Calculated properties

Calculations on TaNi6Tl (space group P4/mmm) with MACE-MPA-0 (machine-learned potential) yield a ΔE_f of -0.12 eV atom⁻¹.
Calculations on intermetallic Ti3NbNi2 (space group Fmm2, no. 42) with HSE06 hybrid DFT yield a ΔE_f of -0.22 eV atom⁻¹.